DFT results

[vdW-DF2] trigonal LiLaAg2P2 [No. 164] (remark: doubtful: it includes the strain energy of another functional's geometry): E_f = -0.64 eV per atom
[r2SCAN] AgAuTe2 [P3m1]: mean atomic volume = 30.2 Å³/atom
[mBJ] GaAlNP [P3m1], +4.5% uniaxial strain along [0001]: theoretical energy gap = 0.00 eV
[B1WC] cubic ordered Ge0.125Si0.875 [No. 215], uniaxially strained by +1.2% along [111]: theoretical energy gap = 1.02 eV